First-principles data

In2AlP2As (Imm2), -1% uniaxial strain along [010]
functional: MACE-MPA-0 (machine-learned potential)
mean atomic volume: 25.3 Å³ per atom